{"formula": "C₉H₆O₇Sr", "sg": "P1̄, #2", "xc": "r2SCAN+rVV10", "electron density of states mass [m_e]": 7.7, "effective density of conduction states at 300 K [per cm³]": 5.4e+20, "distance to the next conduction band [eV]": 0.11, "hole mass [m_e]": 5.0, "hole density of states mass [m_e]": 5.8, "effective density of valence states at 300 K [per cm³]": 3.5e+20}
{"formula": "CsScMo₂O₈ (cesium scandium molybdate)", "sg": "P3̄m1, #164", "xc": "r2SCAN meta-GGA", "electron density of states mass [m_e]": 2.4, "effective density of conduction states at 300 K [per cm³]": 9.1e+19, "distance to the next conduction band [eV]": 0.00, "hole mass [m_e]": 4.1, "hole density of states mass [m_e]": 8.4, "effective density of valence states at 300 K [per cm³]": 6.1e+20}
{"formula": "C15H11Br2MnN3", "sg": "C2/c", "xc": "r2SCAN+rVV10", "electron density of states mass [m_e]": 7.1, "effective density of conduction states at 300 K [per cm³]": 4.7e+20, "distance to the next conduction band of its spin [eV]": 0.15, "hole density of states mass [m_e]": 22, "effective density of valence states at 300 K [per cm³]": 2.5e+21, "distance to the next valence band of its spin [eV]": 0.82}
{"formula": "BiIn₂AlS₆", "sg": "C2/c, #15", "xc": "r2SCAN+rVV10", "electron density of states mass [m_e]": 0.70, "effective density of conduction states at 300 K [per cm³]": 1.5e+19, "distance to the next conduction band [eV]": 0.71, "hole mass [m_e]": 1.2, "hole density of states mass [m_e]": 1.9, "effective density of valence states at 300 K [per cm³]": 6.7e+19}
{"formula": "Na₄CdTeO₆", "sg": "C2, #5", "xc": "r2SCAN meta-GGA", "electron density of states mass [m_e]": 0.38, "effective density of conduction states at 300 K [per cm³]": 6e+18, "distance to the next conduction band [eV]": 3.59, "hole mass [m_e]": 10, "hole density of states mass [m_e]": 18, "effective density of valence states at 300 K [per cm³]": 1.9e+21}
{"formula": "SrLaTa2O3N3", "sg": "P1", "xc": "r2SCAN meta-GGA", "electron density of states mass [m_e]": 1.2, "effective density of conduction states at 300 K [per cm³]": 3.1e+19, "distance to the next conduction band [eV]": 0.04, "hole mass [m_e]": 1.5, "hole density of states mass [m_e]": 3.3, "effective density of valence states at 300 K [per cm³]": 1.5e+20}
{"formula": "CsZnNpSe₃", "sg": "Cmcm, #63", "xc": "r2SCAN+rVV10", "electron density of states mass [m_e]": 0.69, "effective density of conduction states at 300 K [per cm³]": 1.5e+19, "distance to the next conduction band of its spin [eV]": 0.20, "distance to the conduction bottom of the other spin [eV]": 0.15, "hole mass [m_e]": 0.89, "hole density of states mass [m_e]": 2.2}
{"formula": "CsKCa2Sb2", "sg": "P4mm", "xc": "r2SCAN+rVV10", "electron density of states mass [m_e]": 0.69, "effective density of conduction states at 300 K [per cm³]": 1.4e+19, "distance to the next conduction band [eV]": 0.40, "hole mass [m_e]": 3.4, "hole density of states mass [m_e]": 5.5, "effective density of valence states at 300 K [per cm³]": 3.3e+20}
{"formula": "K3Ca2NbO6", "sg": "C2/m", "xc": "r2SCAN meta-GGA", "electron density of states mass [m_e]": 1.7, "effective density of conduction states at 300 K [per cm³]": 5.5e+19, "distance to the next conduction band [eV]": 0.27, "hole mass [m_e]": 4.7, "hole density of states mass [m_e]": 13, "effective density of valence states at 300 K [per cm³]": 1.2e+21}
{"formula": "BaGa₂O₄ (barium gallate)", "sg": "Cc, #9", "xc": "r2SCAN meta-GGA", "electron density of states mass [m_e]": 0.39, "effective density of conduction states at 300 K [per cm³]": 6.2e+18, "distance to the next conduction band [eV]": 2.30, "hole mass [m_e]": 7.0, "hole density of states mass [m_e]": 10, "effective density of valence states at 300 K [per cm³]": 8.1e+20}
{"formula": "KMo₂O₂(PO₄)(P₂O₇)", "sg": "C2/c, #15", "xc": "r2SCAN+U", "electron density of states mass [m_e]": 8.2, "effective density of conduction states at 300 K [per cm³]": 5.9e+20, "distance to the next conduction band of its spin [eV]": 0.00, "distance to the conduction bottom of the other spin [eV]": 0.44, "hole mass [m_e]": 4.9, "hole density of states mass [m_e]": 2.6}
{"formula": "CsBeMnS3", "sg": "Cmcm", "xc": "r2SCAN meta-GGA", "electron density of states mass [m_e]": 6.3, "effective density of conduction states at 300 K [per cm³]": 4e+20, "distance to the next conduction band of its spin [eV]": 0.00, "hole mass [m_e]": 1.3, "hole density of states mass [m_e]": 4.1, "effective density of valence states at 300 K [per cm³]": 2.1e+20}